First-principles data

## first transition state (TS1) for H$_2$F$_3$⁻ attack on Si(OSiH$_3$)$_2$F-OSiH$_3$ (a cluster representing SiO$_2$) leading to Si–O bond rupture in water, 3 further explicit waters, etchant at 1 mol/L, associative path; at this point: Si-F forms and H transfer
B3LYP-D4/C-PCM results
Si-O bond distance (bond to the leaving group): 1.634 angstrom
magnitude of the imaginary vibrational frequency: 150 cm⁻¹
incipient Si–F bond length: 2.248 angstrom
bond angle between the attacking and departing groups: 83 °

## the first intermediate in the aqueous cleavage of the Si-O bond of Si(OH)3-OB(OH)3⁻ (a cluster model of borosilicate glass) by F⁻, 3 further explicit waters, etchant at 1 mol/L, associative path; at this point: adduct
B3LYP-D4/C-PCM results
remark: continuum solvation is poor at so high a charge
Si-O bond distance (bond to the leaving group): 1.630 angstrom
new Si–F bond length: 1.884 angstrom
bond angle between the newly attached and departing groups: 90 °

## transition state of the gas-phase reaction CH3C(O)OH + SiCl(OSiH3)3 → HCl + Si(OSiH3)3(OC(O)(CH3)), singlet path; second reactant: a molecular model of a chloride; surface modeled: silica
ωB97X-D3(BJ) results
d(Si–O) of the forming bond: 1.87 angstrom
MBO(Si···O) for the bond being formed: 0.65

## transition state in the aqueous cleavage of the Si-O bond of Si(CH3)3-OSiH3 (a cluster model of a low-k organosilicate) by HF with HCl, 3 further explicit waters, etchant at 1 mol/L, its parts already together, direct path with no adduct; at this point: Si-F forms, Si-O breaks and 3 H transfers
B3LYP-D4/C-PCM results
Si-O bond distance (bond to the leaving group): 1.902 angstrom
magnitude of the imaginary vibrational frequency: 253 cm⁻¹
incipient Si–F bond length: 2.206 angstrom
bond angle between the attacking and departing groups: 179 °

## the second transition state in the aqueous cleavage of the Si-O bond of Si(OH)3-OH by OH⁻, 3 further explicit waters, etchant at 1 mol/L, associative path; at this point: Si-O breaks
B3LYP-D4/C-PCM results
Si-O bond distance (bond to the leaving group): 2.389 angstrom
magnitude of the imaginary vibrational frequency: 170 cm⁻¹

## product complex of the gas-phase ligand exchange Ru(acac)2(CO)2 + Si2H6 → RuH(acac)(CO)2 + CH3C(O)CHC(CH3)OSiH2SiH3, singlet; acac: acetylacetonate
ωB97X-D3(BJ) results
r(Si–O) for the bond made in the reaction: 1.70 angstrom
Mayer bond order of the Si–O bond formed in the reaction: 0.96

## the reactant complex of the gas-phase reaction CH3C(O)OH + cyclo[OSiH2OSiH2OSiH2] → CH3C(O)OSiH2OSiH2OSiH2OH, singlet; second reactant: a molecular model of a siloxane ring of three Si; surface modeled: silica
ωB97X-D3(BJ) results
r(Si–O) for the bond made in the reaction: 3.16 angstrom
Mayer bond order of the Si–O bond formed in the reaction: 0.03

## second transition state in the aqueous cleavage of the Si-O bond of SiH(OSiH3)2-OSiH3 (a cluster model of hydrogen silsesquioxane) by F⁻, 3 further explicit waters, etchant at 1 mol/L, associative path; at this point: Si-O breaks
B3LYP-D4/C-PCM results
Si-O bond distance (bond to the leaving group): 2.550 angstrom
magnitude of the imaginary vibrational frequency: 56 cm⁻¹